Simulation summary

crystal & symmetry & case & theory & result \\
\hline
CsTaOI$_{3}$Br & P1 & - & rVV10 & hole mass (harmonic mean over directions) 0.762 m_e; shear modulus (Hill average) 12.53 GPa; Young's modulus (Hill average) 31.16 GPa; Poisson's ratio (Hill average) 0.244 \\
SrCa$_{2}$LaRh & P4/mmm & - & DFT-PBEsol & density of states within about 0.2 eV of the Fermi level 0.856 states/eV per atom; shear modulus (Hill average) 16.79 GPa; Young's modulus (Hill average) 42.71 GPa; elastic constant C11 52.03 GPa; elastic constant C12 15.22 GPa; elastic constant C13 19.34 GPa \\
MgCd$_{2}$O$_{3}$ & Immm & - & DFT-HSE06 & calculated smallest direct gap 2.412 eV \\
TaCr$_{2}$ & Fd$\bar{3}$m & +2.25% biaxial (111) strain at constant perpendicular cell length & DFT-HSE06 & calculated band gap 0.0 eV \\